Calculated properties

Ba2SrIn2 (space group P-3m1) / DFT (r2SCAN) / electronic DOS in a window of about ±0.2 eV centered on the Fermi energy: 0.643 states/eV per atom / directionally averaged bare plasma frequency: 1.881 eV / in-plane Drude plasma frequency: 1.964 eV / intraband plasma energy for polarisation parallel to the c axis: 1.702 eV / ⟨ρλ⟩ (orientational average): 52.17 10⁻¹⁶ Ω m² / in-plane ρλ product: 47.29 10⁻¹⁶ Ω m²
Ir4Co (space group R-3m) / AM05 / electronic DOS in a window of about ±0.2 eV centered on the Fermi energy: 1.037 states/eV per atom / degree of spin polarisation around EF: -12.20 % / maximum local spin moment: 1.554 μB
ZrTiN2 (space group Pmmn) / optB88-vdW / electronic DOS in a window of about ±0.2 eV centered on the Fermi energy: 0.388 states/eV per atom
rubidium palladium gold fluoride (Rb₂PdAuF₆) (space group Fm3̄m, cubic) / r2SCAN+rVV10 (remark: doubtful: a missing or small moment may come from starting with too little spin, or none) / electronic DOS in a window of about ±0.2 eV centered on the Fermi energy: 0.308 states/eV per atom
MgHfPtZn (space group F-43m), at 15 GPa / WC / electronic DOS in a window of about ±0.2 eV centered on the Fermi energy: 0.399 states/eV per atom / ⟨vF⟩: 4.137 10⁵ m/s
WC-type molybdenum mononitride (space group P6̄m2, hexagonal) / MS2 / electronic DOS in a window of about ±0.2 eV centered on the Fermi energy: 0.545 states/eV per atom / ⟨vF⟩: 6.384 10⁵ m/s
ZnMn4S2Te3 (space group R3m), on the lattice of ZnCd4S2Te3 / DFT-PBEsol / electronic DOS in a window of about ±0.2 eV centered on the Fermi energy: 0.419 states/eV per atom / degree of spin polarisation around EF: -83.01 % / maximum local spin moment: 4.403 μB
strontium ruthenium aluminum oxide (Sr₂RuAlO₆) (space group Fm3̄m, cubic), (001) plane strained biaxially by +0.5% / DFT (LDA) (remark: not the ground state) / electronic DOS in a window of about ±0.2 eV centered on the Fermi energy: 0.500 states/eV per atom / degree of spin polarisation around EF: -2.44 % / maximum local spin moment: 1.016 μB
Cu-Ga-Al compound Cu₂GaAl₂ (space group P3̄m1, trigonal) / DFT (r2SCAN) / electronic DOS in a window of about ±0.2 eV centered on the Fermi energy: 0.264 states/eV per atom / directionally averaged bare plasma frequency: 6.720 eV / in-plane Drude plasma frequency: 7.219 eV / intraband plasma energy for polarisation parallel to the c axis: 5.591 eV / ⟨ρλ⟩ (orientational average): 11.64 10⁻¹⁶ Ω m² / in-plane ρλ product: 10.29 10⁻¹⁶ Ω m²
Ru-Cu-Ag compound RuCu₂Ag (space group F4̄3m, cubic) / HSEsol / electronic DOS in a window of about ±0.2 eV centered on the Fermi energy: 0.388 states/eV per atom / degree of spin polarisation around EF: -44.93 % / maximum local spin moment: 2.041 μB
Ru-Co-Al compound RuCoAl (space group Cmcm, orthorhombic) / hybrid DFT (HSE06) / electronic DOS in a window of about ±0.2 eV centered on the Fermi energy: 0.288 states/eV per atom / degree of spin polarisation around EF: -12.54 % / VRH shear modulus G: 97.72 GPa / polycrystalline Young's modulus (Hill): 248.1 GPa / maximum local spin moment: 2.297 μB / Poisson's ratio νH in the Hill approximation: 0.269
hafnium telluride (Hf₅Te) (space group C2/m, monoclinic) / r2SCAN+D3(BJ)-ATM / electronic DOS in a window of about ±0.2 eV centered on the Fermi energy: 0.738 states/eV per atom
Pd-Au-Zn compound PdAuZn (space group Cm, monoclinic), (001) plane strained biaxially by -0.75% / HSEsol / electronic DOS in a window of about ±0.2 eV centered on the Fermi energy: 0.185 states/eV per atom / strain energy: 1.326 meV per atom / average in-plane normal stress (+ tensile, − compressive): -1.801 GPa
tungsten diphosphide (space group Cmc2₁, orthorhombic), (001) plane strained biaxially by -2% / DFT (r2SCAN) / electronic DOS in a window of about ±0.2 eV centered on the Fermi energy: 0.148 states/eV per atom / strain energy: 16.06 meV per atom / average in-plane normal stress (+ tensile, − compressive): -8.957 GPa
CsCl-type PdLi (space group Pm3̄m, cubic) / r2SCAN+rVV10 / electronic DOS in a window of about ±0.2 eV centered on the Fermi energy: 0.309 states/eV per atom / ⟨vF⟩: 8.139 10⁵ m/s / directionally averaged bare plasma frequency: 7.246 eV / ⟨ρλ⟩ (orientational average): 9.995 10⁻¹⁶ Ω m²
strontium palladium platinum oxide (SrPdPt₂O₆) (space group Cmmm, orthorhombic), (100) plane strained biaxially by +3% / DFT (r2SCAN) / electronic DOS in a window of about ±0.2 eV centered on the Fermi energy: 0.174 states/eV per atom / strain energy: 21.11 meV per atom / average in-plane normal stress (+ tensile, − compressive): 8.606 GPa
SnSi₂Ge₃ (space group P3m1, trigonal) / DFT-PBEsol / electronic DOS in a window of about ±0.2 eV centered on the Fermi energy: 0.089 states/eV per atom / VRH shear modulus G: 41.52 GPa / polycrystalline Young's modulus (Hill): 103.5 GPa / C11: 125.3 GPa / C12: 42.74 GPa / C13: 33.04 GPa
Ag2AuSn2 (space group P3m1), at 3 GPa / revTPSS (remark: doubtful: the cells may differ in a second way, such as a distortion that only some of them made, so their differences needn't come from the stated change) / electronic DOS in a window of about ±0.2 eV centered on the Fermi energy: 0.359 states/eV per atom
MnP-type tungsten phosphide, uniaxial strain ε = +1% along [100] / HSEsol / electronic DOS in a window of about ±0.2 eV centered on the Fermi energy: 0.287 states/eV per atom
tantalum zirconium tungsten carbide (TaZr₂W₃C₃) (space group P3m1, trigonal) / hybrid DFT (HSE06) / electronic DOS in a window of about ±0.2 eV centered on the Fermi energy: 0.345 states/eV per atom
Pd-Zn compound PdZn₂ (space group P3̄m1, trigonal) / DFT-PBEsol / electronic DOS in a window of about ±0.2 eV centered on the Fermi energy: 0.343 states/eV per atom / ⟨vF⟩: 8.547 10⁵ m/s
Au-Cu compound Au₃Cu₅ (space group Cmmm, orthorhombic), under an applied pressure of 6 GPa / DFT-PBEsol / electronic DOS in a window of about ±0.2 eV centered on the Fermi energy: 0.282 states/eV per atom
Zn-Pd-Au compound ZnPdAu₆ (space group I4/mmm, tetragonal) / DFT-PBEsol (remark: doubtful) / electronic DOS in a window of about ±0.2 eV centered on the Fermi energy: 0.323 states/eV per atom
Ta-Mo-Ni-Pt compound TaMoNiPt (space group Pmmm, orthorhombic) / hybrid DFT (HSE06) / electronic DOS in a window of about ±0.2 eV centered on the Fermi energy: 0.512 states/eV per atom / ⟨vF⟩: 4.699 10⁵ m/s / VRH shear modulus G: 113.9 GPa / polycrystalline Young's modulus (Hill): 298.6 GPa / Poisson's ratio νH in the Hill approximation: 0.311 / vL (polycrystal): 5.225 km/s